Simulation summary

formula, method, calculated widest gap near the Fermi level [eV], calculated gap between filled and empty levels [eV], experimental value
beta-TaNO, BLYP, 1.925, 1.925, band gap = 2.5 eV (approximate value)